Calculated properties

r²SCAN+rVV10//rev-vdW-DF2 gives the reaction Rh(CH2CHCHCH2)(Cp)* + O* → Rh(CH2CHCHCH2)* + cyclo[CH(O)CHCHCHCH]* on Rh(100) (remark: this method puts whole depositions too far uphill; an adsorbate's ring lies on the surface, and has nearly left its metal) a reaction energy (each species adsorbed separately) of 0.13 eV.

r²SCAN+rVV10//rev-vdW-DF2 predicts that Al(iPr-amd)(C<sub>2</sub>H<sub>5</sub>)<sub>2</sub>* on NiAl(100), Al termination (iPr-amd: N,N'-diisopropylacetamidinate) (remark: the same calculation in rev-vdW-DF2 missed its lab check; a bond is so stretched that an adsorbate may be little more than its pieces) has an adsorption energy (negative if bound) of -2.44 eV and a formation energy (against Al(s), CH4(g), NH3(g) and H2(g)) of 6.96 eV.

r²SCAN on HSE06 geometries gives the B-Sc pair (B<sub>Ga</sub>–Sc<sub>Ga</sub>) in wurtzite GaN (charge +1, spin 1/2, about Cs symmetry, nucleus: B with 3 N at 1.49 to 1.53 Å, part of the defect, 2.82 Å from the atom with the most spin) (remark: in a test radical the isotropic part was over 25% off the all-electron value) an isotropic ¹¹B hyperfine coupling a of -0.47 MHz and an axial ¹¹B hyperfine coupling b (A∥ = a + 2b) of 0.50 MHz.

HSE06 on r²SCAN geometries predicts that an O atom (bonded to 1 Ga and 2 Zn at 1.80 to 1.97 Å) in amorphous Ga-Zn oxide (Ga:Zn = 2:1) (defect-free, quenched sample 7) (remark: such values missed their lab check; a learned potential made the glass) has a quadrupole coupling C_Q of ¹⁷O of 4.41 MHz.

a mean-field microkinetic model on optB88-vdW//rev-vdW-DF2 (worse than guessing on published processes) predicts that CoSi<sub>2</sub> thermal ALD with alternating Co<sub>2</sub>(CO)<sub>8</sub> and SiH<sub>2</sub>I<sub>2</sub> pulses, Co<sub>2</sub>(CO)<sub>8</sub> first, on CoSi<sub>2</sub>(110) with mixed Co–Si termination (doses: 10 Pa for 2 s then 100 Pa for 10 s, with 5 s purges) (remark: this model missed its lab check; growth from the precursor alone may be false; the model has no sink for the precursor's carbon, so any that stays limits growth; unlimited, CVD-like growth from an endless supply of gas, off the film's composition, with solid C favoured) has a net Co growth per cycle (200 °C) of 0.67 atoms/nm², a net Si growth per cycle (200 °C) of 0.00 atoms/nm², a net Co growth per cycle (300 °C) of 21 atoms/nm², a net Si growth per cycle (300 °C) of 0.058 atoms/nm², a net Co growth per cycle (400 °C) of 240 atoms/nm² and a net Si growth per cycle (400 °C) of 2.0 atoms/nm².

binary-encounter-Bethe (BEB) theory on G0W0 levels//ωB97X-D3(BJ) predicts that gaseous SiEtF (name: ethylfluorosilicon) (remark: not checked against measurements) has an electron energy at the peak of the ionization cross section of 75 eV.

DD-PBE0 on HSE06 geometries gives Be on B's site next to Si on B's site in h-BN in P63/mmc (at the measured lattice, charge -1, spin 1/2, about C1 symmetry, nucleus: Si with 3 N at 1.66 to 1.70 Å, part of the defect and with the most spin) (remark: this charge is never the stable one) a net spin on the atom (in its Voronoi cell) of 0.566 electrons.

PBEsol on rescaled r²SCAN geometries predicts that an added nitrogen atom in amorphous Ru<sub>80</sub>P<sub>20</sub> (in one cell, at the highest saddle of the easiest endless path, with nearby atoms Ru 1.92, Ru 1.92, Ru 1.99, Ru 2.31, Ru 2.45 Å away, without zero-point energy) (remark: not checked against measurements; for H in metallic glasses such barriers are mostly above the measured ones; a learned potential made the glass) has an activation energy of permeation (per atom, from N2 gas) of 1.34 eV and an activation energy of diffusion of 1.01 eV.

HSE06 gives the Ti-Zr pair (Ti<sub>Al</sub>–Zr<sub>Al</sub>) in w-AlN (charge -1, spin 1/2, about Cs symmetry, nucleus: N with 2 Al at 1.80 Å, 1 Ti at 2.05 Å and 1 Zr at 2.09 Å, 2.09 Å from the atom with the most spin) (remark: the ground state is unsure) a net p spin on the atom (in its PAW sphere) of 0.003 electrons.

r²SCAN+rVV10//rev-vdW-DF2 predicts that the reaction CH2C(CH2)NC* → CH2CCH2* + CN* on Ni-terminated δ-Ni2Si(100) (axes b < a < c) precovered with 7.6 Si per nm² (1.05 nm² cell) (remark: the same calculation in rev-vdW-DF2 missed its lab check on clean surfaces' barriers; the barrier may be too high, as the path starts above the reactants' lowest state) has an activation barrier from the adsorbed reactant of 1.26 eV, a reverse activation barrier from the separately adsorbed products of 1.28 eV and an energy of the transition state less that on the clean surface, both relative to the gas of 0.27 eV.

B3LYP-D4/C-PCM gives the second transition state in the aqueous oxidation of the Si-Sb bond of SiF3-SbH2 (a cluster model of antimony-doped silicon) by H2O2 (3 further explicit waters, etchant at 1 mol/L, multistep oxidation; at this point: Sb-O forms, Si-Sb breaks, O-O breaks and H transfer) a Si-Sb distance (bond to the leaving group) of 2.703 Å and a magnitude of the imaginary frequency of 432 cm-1.

rev-vdW-DF2 predicts that an ordered monolayer of the thiol C6H6S (R-SH → RS* + ½ H2, R = phenyl) on bare WC(0001), ending in W (3.9 molecules per nm², 2 per cell) (remark: a ring has leant over, and binds through its carbons) has a mean number of bonds to the surface of 5.5 per molecule, a mean bond length from the molecule's C to the surface's W of 2.44 Å and a mean bond length from the molecule's S to the surface's W of 2.51 Å.